Simulation summary

r²SCAN run on KInTe2 (space group I4/mcm), (100) surface, 17.1 Å film finished: computed electronic band gap = 1.59 eV
r²SCAN run on Co2B (100) surface (space group I4/mcm), 4.9 Å film finished: computed electronic band gap = 0.00 eV; vs expt.: bulk Co2B (I4/mcm): band gap 0 eV (a metal, no gap)
HSE run on Sr3Bi2 (space group R-3c) finished: computed electronic band gap = 1.00 eV
HSE run on MgBeZn2O4 (100) surface (space group I-42m), 6.6 Å film finished: computed electronic band gap = 1.80 eV
HSE12s run on FeTeS (space group P2/m) finished: computed electronic band gap = 0.00 eV
r2SCAN+rVV10 run on CoNi2Ga3 (space group P4/mmm) finished: computed electronic band gap = 0.00 eV
sX-LDA run on In2ZrSe3 (space group P21/m) (remark: doubtful: the gap is so narrow that the bands may be crossed or inverted) finished: computed electronic band gap = 0.09 eV
HSE12s run on Sc3Zr, (0001) slab, about 8 Å thick, with Lu for the outermost Sc finished: computed electronic band gap = 0.00 eV
HSE run on WRu4Al3 (100) surface (space group I4/mmm), 4.2 Å film finished: computed electronic band gap = 0.00 eV
r2SCAN+D3(BJ)-ATM+SOC run on Ti5Ge (space group Cmmm) finished: computed electronic band gap = 0.00 eV
HISS run on SnSb3Te6 (space group Cm) finished: computed electronic band gap = 0.00 eV
GGA-PBEsol run on Al2BAs3 (100) surface (space group Imm2), 11.2 Å film finished: computed electronic band gap = 0.75 eV